Calculated properties

When a Ga atom (bonded to 4 O; 3.84 Å from the defect) at an O vacancy holding one H (charge +1; as H on metal; the missing O was bonded to 1 In, 2 Ga and 1 Zn; nearest metals Ga at 1.8 Å, Zn at 2.1 Å, Ga at 2.3 Å, In at 2.4 Å and Ga at 3.5 Å) in amorphous In-Ga-Zn-O (In:Ga:Zn = 1:4:1) is calculated with r2SCAN meta-GGA (remark: such values missed their lab check; a learned potential made the glass; the sign means little, as η is near 1), the ⁷¹Ga quadrupole coupling constant (C_Q) is 18.8 MHz and the η (EFG) is 0.95.